First-principles data

wurtzite MgTe(10-10) slab, thickness t = 12.0 Å
functional: PBEsol
ionization potential: 5.9 eV